DFT results

Compound	Space group	System	Theory	Result
orthorhombic Hf2ZrTiN4	Cmmm	-	DFT-PBE	average DOS within approximately ±0.4 eV of the Fermi level 0.373 states/eV per atom
rhombohedral LiAlPI	R3m	Li-site Zn (Zn_Li), 1 in 7	DFT (LDA)	average DOS within approximately ±0.4 eV of the Fermi level 0.202 states/eV per atom
trigonal CoAl2	P-3m1	-	DFT-PBEsol	average DOS within approximately ±0.4 eV of the Fermi level 0.652 states/eV per atom; DOS spin polarization near EF -12.08 %; largest on-site spin moment 0.479 μB
tetragonal HfWO4	P4/mmm	-	DFT (LDA)	average DOS within approximately ±0.4 eV of the Fermi level 0.644 states/eV per atom
A15 Nb3Al	Pm-3n	-	SCAN	average DOS within approximately ±0.4 eV of the Fermi level 1.197 states/eV per atom
trigonal WSnS2Se2	P3m1	W-site Mo (Mo_W), 1 in 4	DFT (LDA)	average DOS within approximately ±0.4 eV of the Fermi level 0.248 states/eV per atom
hexagonal NbMoN2	P-6m2	-	r2SCAN+rVV10	average DOS within approximately ±0.4 eV of the Fermi level 0.558 states/eV per atom
δ′-NbN	P63/mmc	-	DFT (LDA)	average DOS within approximately ±0.4 eV of the Fermi level 0.209 states/eV per atom